First-principles data

[DFT-HSE06] BN (space group F-43m), Be on B's site next to Be on B's site, charge -1, spin 1/2, about C2v symmetry, nucleus: B with 4 N at 1.55 to 1.58 Å, 3.96 Å from the atom with the most spin, mean of 2 alike (remark: in a test radical the isotropic part was over 25% off the all-electron value): boron-11 hyperfine tensor eigenvalue closest to zero = 1.77 MHz, boron-11 HFC principal value (second largest in magnitude) = -2.84 MHz, boron-11 HFC principal value (largest in magnitude) = -3.06 MHz, core-polarization contribution to the ¹¹B isotropic hyperfine coupling constant = -0.72 MHz